Simulation summary

With r²SCAN+rVV10, we obtain for the P42/nmc tetragonal modification of ZrO2 (epitaxially strained to the (101) plane of the polar phase at +3% biaxial strain, in its own lowest-energy orientation) (remark: the tetragonal cell is distorted, and is tetragonal only on average) a mean bond length of Zr of 2.144 Å and a mean bond length of O of 2.148 Å.